Computed values

## BaGe2O5 (space group Cmce)
GGA-PBEsol results
magnetic moment per atom: 0.00 μB per atom

## BiAgS (space group Pnma, #62)
r2SCAN+rVV10 results
magnetic moment per atom: 0.00 μB per atom

## Al<sub>4</sub>Sc<sub>10</sub>O<sub>3</sub> (space group I4/mmm, #139)
r²SCAN results
magnetic moment per atom: 0.00 μB per atom

## BeCu<sub>4</sub>Hf (space group R3m, #160)
r²SCAN results
magnetic moment per atom: 0.00 μB per atom

## K3ScSi2O7 (space group P63/mmc)
PBE0 results
magnetic moment per atom: 0.00 μB per atom

## SrGa2As2 (space group P2/m)
r2SCAN+rVV10 results
magnetic moment per atom: 0.00 μB per atom

## Y<sub>8</sub>As<sub>4</sub>S<sub>3</sub> (space group C2/m, #12)
r²SCAN results
magnetic moment per atom: 0.00 μB per atom

## NiAs-type SnIr
r2SCAN+rVV10 results
magnetic moment per atom: 0.00 μB per atom